Computed values

Calculations on Cu2GeSe2Te [Imm2] with PET-MAD-S 1.6 (machine-learned potential) yield a volume of 23.2 Å³/atom. With rev-vdW-DF2, we obtain for AlGa2Te3 [C2/m] a volume of 30.9 Å³/atom. With MACE-MPA-0 (machine-learned potential), we obtain for K2TeBr4I2 [C2/m] a volume of 41.4 Å³/atom. With HSE06 hybrid DFT, we obtain for CrTiHfSi2 [Cmmm] a volume of 14.9 Å³/atom. Calculations on Zn2HgCdTe4 [I-4] with DFT-LDA yield a volume of 29.6 Å³/atom. With PET-OMAD-S+D3(BJ) (machine-learned potential), we obtain for Al2SnI6 [R3] a volume of 35.8 Å³/atom. With r2SCAN meta-GGA, we obtain for InAlPt6 [Fm-3m] a volume of 15.5 Å³/atom. Calculations on RhLa2CaS4O2 [P-1] with SevenNet-0 (machine-learned potential) yield a volume of 19.6 Å³/atom.